amorphous In-Ga-Zn oxide (In:Ga:Zn = 2:1:1), In atom (with a share of the trapped electrons; neighbours O at 2.10, 2.15, 2.15 and 2.18 Å; nearest metal In at 2.91 Å; 1.9 Å from the defect) at an O vacancy (charge 0; the missing O was bonded to 4 In; nearest metals In at 1.9 Å, In at 2.2 Å, In at 2.6 Å, In at 2.7 Å and Zn at 3.2 Å) by DFT (r2SCAN) (remark: such values missed their lab check, which had only other elements; a learned potential made the glass) -> ¹¹⁵In C_Q -193 MHz, ηQ 0.32
gas-phase dissociative ionization e⁻ + TaMe4 → TaMe3⁺ + CH3 + 2 e⁻ by CCSD(T)//ωB97X-D3(BJ) (remark: not checked against measurements; a structure keeps a stray imaginary mode) -> thermochemical onset at 0 K 9.27 eV
an isolated pair of neutral Mg and Cd atoms, lowest electronic state found, relative to the separate atoms by scalar-relativistic PBE0 (remark: not checked against measurements) -> energy relative to the separated atoms at R = 1.1 Å 66.45 eV, energy relative to the separated atoms at R = 1.2 Å 43.66 eV, energy relative to the separated atoms at R = 1.3 Å 29.48 eV, energy relative to the separated atoms at R = 1.4 Å 20.47 eV, energy relative to the separated atoms at R = 1.5 Å 14.58 eV, energy relative to the separated atoms at R = 1.6 Å 10.62 eV
gas-phase reaction TiCp(OMe)3 + H2 → TiCpH(OMe)2 + MeOH by ωB97M(2)//PBE0-D3(BJ) (remark: not checked against measurements) -> one-step activation enthalpy at 298 K relative to the separated reactants 144.5 kJ mol⁻¹
2×1-reconstructed Si(001), otherwise H-terminated, reaction CH3* + H* → CH4(g) (recombinative desorption) at neighbouring atoms of two dimers in one row (Si-CH3 and Si-H), surface cell area 2.36 nm² by RPBE//r²SCAN+rVV10 (remark: r2SCAN+rVV10 missed its lab check on barriers; a state with two lone dangling bonds may have a lower, spin-polarized form) -> forward activation energy 2.92 eV, reverse barrier from the adsorbed products 1.15 eV
hydroxylated monoclinic ZrO2(-111), with 4.5 bridging OH per nm², reaction MoOF4 → MoOF3* + F*, 1.33 nm² cell by HSE06-D3(BJ)//r²SCAN+rVV10 (remark: r2SCAN+rVV10 missed its lab check on barriers) -> TS energy relative to separated reactants -1.62 eV
transition state of the gas-phase reaction Hf(CH3)2Cp2 + Si(NH2)4 → Hf(NHSi(NH2)3)(CH3)2Cp + CpH, singlet path; second reactant: a molecular model of an amino group; surface modeled: silicon nitride by ωB97X-D3(BJ) (remark: another of the model's groups binds in the highest saddle, which may lie too low) -> imaginary frequency magnitude 1514 cm^-1, length of the additional Hf-N bond between the two reactants 2.39 Å, Mayer bond order (MBO) of the additional Hf–N bond linking the reactants 0.42, Hirshfeld charge of the first reactant fragment -0.16 e
α-quartz SiO₂ (P3₂21), Hᵢ-C_O, charge 0, C1 symmetry, atom: the defect's C, with 1 H and 2 Si as neighbours by DFT (r2SCAN) -> ωE (stiffest axis, all other atoms clamped) 1018 cm^-1, second-highest vibrational wavenumber from the single-atom partial Hessian (all other atoms frozen) 974 cm^-1, lowest vibrational wavenumber from the single-atom partial Hessian (all other atoms frozen) 408 cm^-1
hcp Ru (112̄2)[11̄00] symmetrical tilt grain boundary containing H, solute coverage 1.06 atoms/nm² by RPBE (remark: the same calculation in r2SCAN missed its lab check) -> segregation energy at the most favorable segregation site, referenced to the lowest-energy bulk Ru site (negative means segregation is favorable) -0.10 eV
CH₃CHCHN(CH₃)CH₃* → N(CH₃)₂* + CH₃CHCH* on Ni/Si-terminated NiSi(111) by rev-vdW-DF2 (remark: this method missed its lab check) -> activation barrier relative to the adsorbed reactant 0.90 eV, saddle-point energy with respect to the gaseous reactant -1.15 eV
RhCp(CO)2 adsorbed on Rh(111) precovered with 3.8 NH per nm², 1.57 nm² surface supercell by optB88-vdW//rev-vdW-DF2 (remark: the same calculation in rev-vdW-DF2 missed its lab check on clean surfaces; it may split as it lands) -> change in adsorption energy relative to the clean surface (positive = weaker binding) 0.27 eV
η-AuSn₄ (Ccce), DFT-r2SCAN optimised structure, c0 < a0 < b0 by DFT (r2SCAN) -> average carrier speed at the Fermi level 9.03 ×10⁵ m/s
gas-phase cleavage of the parent ion GeCl₃(NSi₂H₆)⁺ into the fragment ion GeCl₂(NSi₂H₆)⁺ and atomic Cl by ωB97M-V//ωB97X-D3(BJ) (remark: not checked against measurements) -> energy of dissociation at 0 K 1.97 eV
4H-SiC (P63mc) with a substitutional Sn concentration of 1.0×10²¹/cm³ (2.08% of Si lattice sites), periodic array of neutral dopants, site beside 4 C (hexagonal), at the undoped r2SCAN lattice, site symmetry 3m by DFT (r2SCAN) (remark: not checked against measurements; another form is close in energy, and other methods may prefer it) -> mean bond distance between the tin atom and its first neighbours 2.090 Å, length of the shortest bond to tin 2.088 Å, largest distance from Sn to a nearest neighbor 2.094 Å, distance of Sn from the ideal lattice position 0.00 Å, average first-shell distance around the replaced atom in the undoped lattice 1.888 Å, mean Δa/a0 (free cell) 0.328 %
TiAl (P4/mmm), Hᵢ center, P_H₂ = 1 bar, solid solution only, compounds not considered by DFT (r2SCAN) (remark: not checked against measurements; run without spin, though r2SCAN would give the crystal moments; beyond the dilute limit, so only a formal value) -> common logarithm of the equilibrium H-to-host atom ratio in solid solution at 100 °C -1.9
Si0.5Ge0.5(100)-(2×1), with one F on each dimer atom, etch step (*Ge)2(*SiF)GeF + F(g) → (*Ge)(*SiF)GeF2 + *Ge• (F• breaking the Ge-Ge back bond), 1.22 nm² cell by HSE06-D3(BJ)//r²SCAN+rVV10 (remark: not checked against measurements; its electronic state is in doubt; one random arrangement of the alloy) -> reaction energy referenced to the separated reactants -2.83 eV